Computed values

According to r2SCAN meta-GGA, the lithium–nitrogen complex (Li$_\text{Zn}$–N$_\text{O}$) in InGaZnO$_{4}$ (indium gallium zinc oxide) [No. 10] (ordered cation distribution, stable (not metastable) configuration for each charge state) (remark: the pair may not be bound; one charge would lose its carrier to a band; not checked against measurements) has a (2-/-) thermodynamic transition level above the valence band edge of 1.99 eV, a shift per unit pressure of the (-1/-2) defect level measured from the valence band edge, E$_{T}$ − E$_{V}$ of -9 meV/GPa and a linear pressure coefficient of E$_{CBM}$ − ε(-1/-2) of 29 meV/GPa.